Within HSE06, a random alloy of Sr1.75Ca0.25SiO4 [P21/c] is found to have a calculated band gap of 6.33 eV. Within r²SCAN, a (101) slab of ScY$_{2}$N$_{3}$ [Immm] (top layer YN, then ScN) is found to have a Δz of surface Y (positive away from the slab center) of -0.01 Å and a Δz of surface N (positive away from the slab center) of -0.17 Å. A (100) slab of tolovkite (IrSbS) [P2$_{1}$3] (top layer SbS, then Ir) was studied in r²SCAN, where its surface formation energy equals 1.25 J/m2. Within HSE06, diffusion of interstitial Na in silicon(IV) oxide (α-quartz, q = +1) (remark: this method missed its lab check) is found to have a migration energy barrier in the [0 0 1] direction of 0.11 eV. Within DD-RSH-CAM, a F vacancy in InCaF$_{5}$ [C2/c] (8f site at (0.24, 0.03, 0.63)) (remark: further charges may be stable) is found to have a charge-state transition level (0/+) referenced to the VBM of 8.80 eV, a charge-state transition level (0/+) under the CBM of 2.91 eV, a charge-state transition level (-/0) referenced to the VBM of 9.14 eV and a charge-state transition level (-/0) under the CBM of 2.57 eV. Within r²SCAN with HSE06 band edges, Pr on Zn's site in Zn2SnSiN4 [Pmn21] (in equilibrium with the phases into which the crystal would decompose) is found to have a midgap formation energy of 2.12 eV. A Mo vacancy complexed with a S vacancy in 2H-moly disulfide [P6$_{3}$/mmc] was studied in HSE06 (remark: shallow levels aren't counted), where its maximum stable defect charge q equals 0 e. A (010) slab of AgRhCa$_{4}$ [C2/c] (top layer 2 Ca, then Ag) was studied in r²SCAN, where its surface formation energy equals 0.50 J/m2. Antisite S on the In sublattice in InAg$_{2}$BS$_{4}$ [I$\bar{4}$] (at the allowed chemical potentials that minimize its formation energy) was studied in r²SCAN with HSE06 band edges (remark: further charges may be stable), where its midgap formation energy equals 1.80 eV. A Cr substitutional on Sc in TiScSbO$_{6}$ [P$\bar{3}$1c] was studied in r²SCAN with HSE06 band edges, where its charge-state transition level (-/0) referenced to the VBM equals 3.89 eV and its charge-state transition level (-/0) under the CBM equals 0.55 eV. A neutral O vacancy in Al$_{4}$BaO$_{7}$ [Pnma] (O-rich growth conditions, 4c site at fractional coordinates (0.34, 0.25, 0.71)) was studied in r²SCAN, where its formation energy of the unrelaxed defect equals 6.68 eV and its Δμ$_{tot}$ equals 0.0 μB. A Be vacancy in BeCd$_{3}$S$_{4}$ [P$\bar{4}$3m] was studied in r²SCAN with HSE06 band edges (remark: further charges may be stable), where its photoluminescence linewidth at 300 K for recombination of a conduction-band electron with the defect in charge state -1 equals 0.40 eV. Within r²SCAN, a random alloy of CaAl0.4Ga3.6O7 [C2/c] is found to have an average nearest-neighbor distance d(Al–O) of 1.77 Å and an average nearest-neighbor distance d(Ga–O) of 1.84 Å. Ba4YCo3O12 [C2/m] was studied in r²SCAN, where its calculated E$_{g}$ (insulating spin channel) equals 2.10 eV. S on O's site in La2AgP2O [C2/m] (in the growth that favours it most) was studied in r²SCAN with HSE06 band edges, where its midgap formation energy equals 1.61 eV. Within r²SCAN, a (11$\bar{1}$) slab of NbCaF$_{6}$ [C2/m] (top layer F, then CaNbF$_{4}$) is found to have an energy of occupied surface states above the valence band maximum of 0.37 eV and a mean in-plane tensile surface stress of 0.2 N/m.